First-principles data

Within r²SCAN+D4, a (10-11)-oriented VZn2 surface in P6/mmm, No. 191 is found to have a surface energy γ of 1.68 J/m2.

Within r²SCAN+rVV10, La2Th2Pu in Immm, No. 71 is found to have a net spin moment of 0.00 Bohr magnetons per atom.

Within HSE, K6PbMgSc4S12 in P2/m, No. 10 is found to have a volume of 23.4 Å^3/atom.

Zr2TaBC2 in Cmcm, No. 63 was studied in r²SCAN, where its ΔEf equals -0.91 eV atom⁻¹.

Within r²SCAN, InGe3N3 in P21/m, No. 11 is found to have a calculated density of 5.67 g/cm3, a decomposition energy (negative if stable) of 70 meV per atom, an atomisation energy per atom of 4.11 eV atom⁻¹ and a density of states at the Fermi level of 0.09 per eV per atom.

Within r²SCAN, a (10-17)-oriented AcNi2Ge surface in R-3m, No. 166 (treated as non-magnetic) is found to have an E_vac − EF of 3.07 eV.

Within r²SCAN+rVV10, antifluorite K2ReCl6 in Fm-3m is found to have a net spin moment of 0.00 Bohr magnetons per atom.

Within r²SCAN, NaV3O6 in P-6, No. 174 (remark: the magnetic order is undecided) is found to have a highest magnetic moment on any atom of 1.18 μB, a saturation magnetic polarisation Js of 0.45 T and an unsigned degree of spin polarisation at EF of 100 %.

NiPtGeO5 in P-1, No. 2 was studied in r²SCAN+U, where its calculated density equals 8.41 g/cm3 and its decomposition energy (negative if stable) equals 81 meV per atom.

Within r²SCAN, SrMn2ScAsO3 in I4mm, No. 107 is found to have a bulk modulus B of 96 GPa.

Co2Sn13 in P-1, No. 2 was studied in PBEsol+DMFT at 600 K with a fixed double counting, where its relative DMFT spectral weight of the magnetic ions at the poorer gap edge (taken as 0 for no gap or a gap set by a wide band) equals 0.00 %.

Within HSE, BeMoSiO6 in P1 is found to have a calculated minimum vertical gap between the valence and conduction bands of 4.40 eV.

Within r²SCAN, CoMo3S8 in P3m1 is found to have a volume of 18.4 Å^3/atom.

Within HSE, (O2)Te16O32F30 in P1, No. 1 (remark: the magnetic order is undecided) is found to have a highest magnetic moment on any atom of 0.56 μB and a saturation magnetic polarisation Js of 0.02 T.

CsRb2NaRu2O8 in P-3m1, No. 164 was studied in r²SCAN, where its highest magnetic moment on any atom equals 0.78 μB, its saturation magnetic polarisation Js equals 0.00 T and its energy of the lowest non-ferromagnetic order relative to the ferromagnetic state equals -4 meV per magnetic atom.

CaCo2AlSi2 in Pmm2 was studied in r²SCAN, where its volume equals 15.1 Å^3/atom.

Fe3TaSe5 in P21/m, No. 11 was studied in r²SCAN+rVV10, where its volume equals 21.3 Å^3/atom.

Within r²SCAN, CoNb2N3 in P-62m (remark: the magnetic order is undecided) is found to have a highest magnetic moment on any atom of 1.81 μB, a saturation magnetic polarisation Js of 0.32 T and an unsigned degree of spin polarisation at EF of 25 %.

Sn2V3S6 in R-3 was studied in r²SCAN, where its calculated E_gap equals 0.71 eV.

Cu2TiO5 in C2/c, No. 15 was studied in the learned potential PET-MAD, at its own relaxed structure and not DFT's, where its volume after relaxation with a machine learning potential equals 10.07 Å^3/atom, its formation energy from a machine learning potential at its own optimized geometries equals -1.437 eV atom⁻¹ and its energy relative to competing phases from a machine-learning potential at its own optimized geometries equals 217 meV per atom.

Within derived from the RPA on the volume (on r²SCAN's orbitals), SrTh2H6 in P4/nmm, No. 129 is found to have a mass density ρ within the random phase approximation (RPA) of 7.49 g/cm3.

Within r²SCAN, Nb2PdSn2 in I4/mmm, No. 139 is found to have a calculated density of 9.32 g/cm3, a decomposition energy (negative if stable) of 137 meV per atom, an atomisation energy per atom of 4.89 eV atom⁻¹ and a density of states at the Fermi level of 0.58 per eV per atom.

Within r²SCAN, Cu2ScAlO4 in P312, No. 149 is found to have a volume of 11.3 Å^3/atom.

Within r²SCAN, CaCo3B2 in P6/mmm, No. 191 is found to have a net spin moment of 0.00 Bohr magnetons per atom.

Within r²SCAN, SrHfSnS5 in P21/m is found to have a volume of 23.6 Å^3/atom.

Within r²SCAN+DMFT at 600 K with a fixed double counting, MnFeNi2B2 in P-42m, No. 111 (double counting: fixed, bands: r2scan, kelvin: 600) is found to have a relative DMFT spectral weight of the magnetic ions at the poorer gap edge (taken as 0 for no gap or a gap set by a wide band) of 0.00 %.

Within r²SCAN+rVV10, RhMo2Te4 in P-1, No. 2 is found to have a ΔEf of -0.34 eV atom⁻¹.

ZnSi3P2 in I-4, No. 82 was studied in LAK, where its net spin moment equals 0.00 Bohr magnetons per atom.

Within r²SCAN+rVV10, Ag4ZnS3 in Pca21, No. 29 is found to have a calculated density of 6.42 g/cm3, a decomposition energy (negative if stable) of 13 meV per atom and an atomisation energy per atom of 3.26 eV atom⁻¹.

CsRbPa2Te6 in Fm-3m, No. 225 was studied in HSE, where its calculated minimum vertical gap between the valence and conduction bands equals 0.82 eV.

Within r²SCAN, LaGa3N4 in I-42m (no spin) is found to have a volume of 13.4 Å^3/atom.

CrIr2Ag in C2/m, No. 12 was studied in r²SCAN, where its net spin moment equals 0.00 Bohr magnetons per atom.